formula; space group; system; theory; remark; result
tetragonal La₂RuPt₃As₄; P4̄m2; neutral La-on-Pt antisite (La_Pt) (4-fold site), 30-atom supercell; HSE06; -; electronic DOS in a window of about ±0.4 eV centered on the Fermi energy 0.284 states/eV per atom
VHf2Se2S4; C2/m; -; LDA; doubtful: it includes the strain energy of another functional's geometry; energy relative to the composition-weighted average of VHf₂Se₆ and VHf₂S₆ in their P3̄1m forms 1.961 meV atom⁻¹
NbCu₂; -; (110) thin film, slab thickness ca. 10 Å, Miller indices {100} in the underlying cubic lattice, Ru substitution at the outermost Cu positions; HSE06; -; calculated energy gap 0.00 eV
tetragonal IrRhNi₂Al₄ (110) surface; P4/mmm; slab thickness = 4.1 Å; N12; -; work function 4.59 eV
cubic TiMnRuAl (110) surface; F4̄3m; slab thickness = 6.3 Å; WC; -; "electronic DOS in a window of about ±0.2 eV centered on the Fermi energy 0.888 states/eV per atom; spin polarisation in the vicinity of the Fermi level -21.46 %; highest spin magnetic moment among all atomic sites 3.226 μ_B"
tetragonal Sr₂Ti₂As₂OF₂ (100) surface; I4/mmm; slab thickness = 4.0 Å; r2SCAN; -; "⟨d_NN⟩ 2.309 Å; distance between the top and bottom atomic planes of the slab 4.386 Å; smallest interatomic separation 2.039 Å"
monoclinic ordered Sn₀.₅Ge₀.₅Se₂; C2/c; 2D sheet, 1-layer slab; r2SCAN+D3(BJ); -; formation enthalpy -0.21 eV/atom
tetragonal MnPd₃Ga₂ (110) surface; P4/mmm; slab thickness = 6.6 Å; r2SCAN; -; calculated energy gap 0.00 eV
orthorhombic Y₇Pt₂Se₂ (010) surface; Imm2; slab thickness = 15.1 Å; PBEsol; -; electronic DOS in a window of about ±0.2 eV centered on the Fermi energy 1.012 states/eV per atom
Sc5AlN6; Cmmm; neutral H interstitial, 24-atom cell, from the pure elements; MS1; doubtful: it includes the strain energy of another functional's geometry; defect formation enthalpy ΔH_f 1.29 eV
orthorhombic KRbCdCl₂Br₂; Cmcm; -; HSE06; -; K–neighbour distance averaged over the 9 closest atoms 3.585 Å
triclinic Zn₄C₄PN₇; P1; -; HSE06; -; "density ρ 3.121 g/cc; ⟨d_NN⟩ 1.442 Å; unit-cell edge length a 5.378 Å; b lattice parameter 6.826 Å; c 7.295 Å; ⟨d_NN⟩ for N 1.219 Å"